Simulation summary

DFT-HSE06 predicts that wurtzite-type Zn0.67Mg0.33O containing 8.33 at.% substitutional selenium on an anion basis (zero external stress, random alloy modelled by one Zn32Mg16O44Se4 SQS, no domain walls) (remark: not checked against measurements) has a piezoelectric stress constant e33 of 1.25 C m⁻², a piezoelectric stress constant e31 of -0.51 C m⁻², a piezoelectric stress constant e15 of -0.40 C m⁻² and an effective thin-film piezoelectric coefficient e31,f of -1.10 C m⁻².
ωB97X-D3(BJ) predicts that the IrCl2···HCl product complex formed by gas-phase abstraction from IrCl3 by atomic hydrogen (quartet spin state) has a distance between the Ir and Cl atoms whose bond is broken in the reaction of 2.85 Å, a MBO(Ir–Cl) for the bond broken during the reaction of 0.21, a distance between the H and Cl atoms that become bonded in the reaction of 1.29 Å and a H–Cl Mayer BO (bond made in the reaction) of 0.95.
DFT-PBEsol predicts that ZrO2 in the monoclinic P21/c phase with cation-site fractions of 6.25% Gd and 3.12% Ti and a compensating O-site vacancy fraction of 1.56% (fully relaxed Zr29Gd2TiO63 supercell, one special quasi-random structure) has an ε_r^S (static, mean) of 20.8, a minimum principal value of the static relative permittivity tensor at fixed strain of 17.7, an intermediate principal component of the static permittivity tensor (clamped) of 21.4 and a largest eigenvalue of the static dielectric tensor at fixed strain of 23.3.
DFT-HSE06 gives a pair made of Al replacing Si and an O interstitial defect in 4H-carborundum (4H polytype, charge 0, spin 1/2, on the quasi-cubic site of Si, about Cs symmetry, nucleus: C with 4 Si at 1.86 to 1.90 Å, 2.84 Å from the atom with the most spin, mean of 2 alike) a ¹³C hyperfine A-tensor eigenvalue closest to zero of 14.4 MHz, an A(¹³C) principal value (second largest in magnitude) of 14.6 MHz, a largest-magnitude principal value of the ¹³C hyperfine tensor of 26.4 MHz and a core contribution to A_iso(¹³C) of -3.71 MHz.
binary-encounter-Bethe (BEB) theory on Hartree-Fock orbitals with an ωB97M-V threshold predicts that gaseous Rh(acac) (name: (acetylacetonato)rhodium) (remark: not checked against measurements; Hartree-Fock's electronic state may differ from DFT's; a ground state's spin is unsure; spin-contaminated) has a total ionisation cross section σ_ion for 8 eV electrons of 0.202 Å², a total ionisation cross section σ_ion for 10 eV electrons of 0.779 Å², a total ionisation cross section σ_ion for 12 eV electrons of 1.81 Å², a total ionisation cross section σ_ion for 15 eV electrons of 3.63 Å², a total ionisation cross section σ_ion for 20 eV electrons of 7.63 Å² and a total ionisation cross section σ_ion for 30 eV electrons of 13.7 Å².
HSE06 on r2SCAN geometries gives an In atom (neighbours O at 2.08, 2.10 and 2.24 Å; H at 1.68 Å; nearest metal In at 3.37 Å; 1.68 Å from the defect) at an O vacancy holding one H (charge 0; as H on metal; the missing O was bonded to 2 In and 1 Zn; nearest metals In at 1.9 Å, In at 2.3 Å, Zn at 2.4 Å, In at 3.2 Å and Zn at 3.3 Å) in underdense amorphous InGaZnO4 of density 5.53 g/cm³ (remark: a learned potential made the glass; this form is never the stable one in HSE06) a s-orbital spin population in the atom's PAW sphere of -0.005 electrons, a n_p↑ − n_p↓ within the atomic PAW sphere of 0.003 electrons and an on-site d spin population (PAW sphere) of 0.005 electrons.
HSE06-D3//r2SCAN+rVV10 predicts that ZrCl4 precursor or reactant on an unpassivated β-Ga2O3(010) surface (0.73 intact molecules per nm²) (remark: not checked against measurements; the surface is metastable, as it has a lower form; at best metastable, as a reacted form is lower in r2SCAN+rVV10; a bond of the surface opens) has a ΔE_ads (negative means binding) of -4.05 eV.
DFT-HSE06 predicts that substitutional Tc in diamond cubic elemental silicon [Fd-3m] (ground-state configuration in each charge state) has an ε(0/-1) − E_VBM at ΔV/V = -1.5% (hydrostatic) of 0.449 eV, an ε(0/-1) − E_VBM at ΔV/V = +1.5% (hydrostatic) of 0.477 eV, an E_v-referenced 0/-1 charge-state transition energy at -2% biaxial strain in the (001) plane, most favourable orientation of 0.388 eV, an E_v-referenced 0/-1 charge-state transition energy at +2% biaxial strain in the (001) plane, most favourable orientation of 0.342 eV, a defect level E(0/-1) − E_v in the most stable orientation, uniaxially stressed along [110] to -1% strain of 0.394 eV and a defect level E(0/-1) − E_v in the most stable orientation, uniaxially stressed along [110] to +1% strain of 0.434 eV.
LAK on r2SCAN geometries predicts that a Ga atom (bonded to 4 O; 3.97 Å from the defect) at interstitial H (charge +1; as a hydroxyl; nearest metals Ga at 2.4 Å, Zn at 2.5 Å, Ga at 3.1 Å, In at 3.2 Å and Zn at 3.7 Å) in a-In–Ga–Zn–O with cation ratio In:Ga:Zn = 3:2:1 (remark: such values missed their lab check; a learned potential made the glass) has a nuclear quadrupole coupling constant C_Q of ⁷¹Ga of -12.8 MHz.
ωB97M-V/SMD//B3LYP-D4 predicts that HF2⁻ attack on SiCl3-Cl in water leading to Si–Cl cleavage (plus 3 explicit H2O, etchant conc. 1 M, proceeding associatively) (remark: this method missed its lab check) has a ΔE_el(separated reactants → reactant complex) of -15.8 kJ/mol, a ΔE_elec of TS1 (Si-F formation) vs. separated reactants of -15.6 kJ/mol, an electronic energy of the adduct intermediate relative to the separated reactants of -83.5 kJ/mol, an electronic energy of the second transition state (Si–Cl bond breaking) with respect to the isolated reactants of -70.5 kJ/mol and an E_el(product complex) − E_el(separated reactants) of -148.4 kJ/mol.
r2SCAN ΔSCF on r2SCAN+rVV10 geometries predicts that an O atom (bonded to H and C) of intact adsorbed HCOOH on uncovered (111) face of rhodium (coverage 1.01 × 10¹⁴ cm⁻²) (remark: not checked against measurements; at best metastable, as a reacted form is lower) has a ΔBE(O 1s) vs. O bonded to H and C in HCOOH(g), bare-surface work function added of -2.37 eV, an initial-state part of the O 1s shift (relative to O bonded to H and C in gaseous HCOOH, after adding the adsorbate-free surface's work function) of 1.01 eV and a final-state (screening) part of the O 1s shift (relative to O bonded to H and C in gaseous HCOOH, after adding the adsorbate-free surface's work function) of -3.38 eV.
HSE06 on r2SCAN geometries gives a Zn atom (bonded to 4 O; 2.68 Å from the defect) at interstitial H (charge +1; as a hydroxyl; nearest metals Ga at 2.3 Å, Ga at 2.3 Å, Zn at 2.7 Å, In at 2.8 Å and Zn at 3.0 Å) in amorphous In-Ga-Zn oxide (In:Ga:Zn = 2:1:2) (remark: such values missed their lab check; a learned potential made the glass) a ⁶⁷Zn quadrupole coupling C_Q (eQV_zz/h) of 21.5 MHz.